First-principles data

[r²SCAN+rVV10] La4Bi3Br [I4/mmm]: bulk modulus K = 53 GPa
[r²SCAN+rVV10] ZnBeTe2 [P-4m2, tetragonal]: bulk modulus K = 57 GPa
[r2SCAN] RuPS [P21/c]: bulk modulus K = 185 GPa
[r²SCAN+rVV10] Bi24RhAs7S48 [P1, triclinic]: bulk modulus K = 27 GPa
[r²SCAN+rVV10] K3NaSe2 [Ibam]: bulk modulus K = 15 GPa
[r2SCAN] MnFe4 [Fmmm, orthorhombic]: bulk modulus K = 110 GPa
[r2SCAN] Zr4Cu2N [Fd-3m, cubic]: bulk modulus K = 147 GPa
[r2SCAN] Ge3N4 [P31c]: bulk modulus K = 186 GPa; vs lab value: bulk modulus 178 GPa (α)
[r2SCAN] Li3CaAg2 [C2/m]: bulk modulus K = 30 GPa
[r²SCAN+rVV10] chalcopyrite NaPN2: bulk modulus K = 145 GPa
[r2SCAN] PdZn3 [I4/mmm]: bulk modulus K = 132 GPa
[r2SCAN] HgZnO2 [C2/c]: bulk modulus K = 46 GPa
[r²SCAN+rVV10] Sn2Sb2Te4S [P-3m1, trigonal]: bulk modulus K = 32 GPa
[r²SCAN+rVV10] VW7Se16 [P-6m2, hexagonal]: bulk modulus K = 52 GPa
[r2SCAN] CdSb2O4 [P4_2/mbc, tetragonal]: bulk modulus K = 43 GPa
[r2SCAN] CaCu3S3 [R-3, rhombohedral]: bulk modulus K = 71 GPa